Simulation summary

HSE06 at r2SCAN's lattice gives the nitrogen-germanium pair (N_C–Ge_C) in diamond (carbon) (q = -1, point group Cs) a ⟨d(N–C)⟩ over 2 C neighbors of the defect N of 1.374 Å.